Simulation summary

Q: What does DD-PBE0 on HSE06 geometries give for Be at the B position paired with Si at the B position in hexagonal BN (charge state +1, total spin S = 1/2, near-C1 symmetry, experimental lattice constants)?
A: The total spin-up minus spin-down population of the B atoms is -0.06 electrons, the total spin-up minus spin-down population of the Be atoms is 0.00 electrons, the total spin-up minus spin-down population of the N atoms is 1.06 electrons and the total spin-up minus spin-down population of the Si atoms is 0.00 electrons.

Q: What does DD-PBE0 on HSE06 geometries give for B at the Si position paired with N at the O position in HfSiO₄ (No. 141) (spin-1/2 center with charge -1, near-Cs symmetry)?
A: The total spin-up minus spin-down population of the B atoms is 0.00 electrons, the total spin-up minus spin-down population of the Hf atoms is 0.00 electrons, the total spin-up minus spin-down population of the N atoms is 0.88 electrons, the total spin-up minus spin-down population of the O atoms is 0.12 electrons and the total spin-up minus spin-down population of the Si atoms is 0.00 electrons.